First-principles data

rev-vdW-DF2 predicts that Zr substituting for one Co atom at a depth of 0.1 Å in Co/Si-terminated CoSi(100) has a height of Zr relative to the top atomic plane of the clean surface of 0.70 Å, a deviation of the zirconium atom from the regular lattice position of 0.76 Å, a distance between Zr and the closest Si atom of 2.60 Å, a distance between Zr and the closest Co atom of 2.92 Å, an atoms-in-molecules (AIM) charge of zirconium of 1.20 e and a Δr$_{max}$ (host atoms) of 0.23 Å.